DFT results

| compound | space group | system | functional | remark | M_tot per cell [μ_B] | largest atomic spin magnetic moment [μ_B] |
|---|---|---|---|---|---|---|
| rhombohedral Ba4N2HBr | R-3m | v_Ba^{0} (6-fold site), 32 atoms per supercell | r2SCAN+D3(BJ)-ATM | - | 2 | 0.632 |
| SnCu2Br6 | - | Sn_Cu^{0} in a sheet, 36 atoms per supercell | LDA | doubtful | 0.000 | 0.000 |
| ZrTiSn2Se8 | P3m1 | neutral Sn vacancy (site 2 of 2), 48-atom cell | rVV10 | doubtful: the moment doesn't fit the electron count, so bands are partly filled on this k-mesh | 1.598 | 0.195 |
| orthorhombic Ga2BN3 | Imm2 | v_N^{0} (next to 1 B), 30 atoms per supercell | r2SCAN+D3(BJ) | - | 1 | 0.222 |
| Bi3SbSTe5 | Cm | neutral Bi-on-Te antisite (site 2 of 5), 30-atom cell | r2SCAN+D3(BJ) | doubtful: the moment doesn't fit the electron count, so bands are partly filled on this k-mesh | 0.775 | 0.158 |
| NaAlP2Se6 | - | neutral Al vacancy in a sheet, 40-atom cell | PBEsol+D3(BJ) | doubtful: the moment doesn't fit the electron count, so bands are partly filled on this k-mesh | 2.792 | 0.143 |
| rhombohedral SnCdO3 | - | Au_Sn, 1/8 substitution | PBEsol+U | - | 0.942 | 0.321 |
| KAgCO3 | Pcca | neutral O interstitial, 24-atom cell | r2SCAN | - | 2 | 0.728 |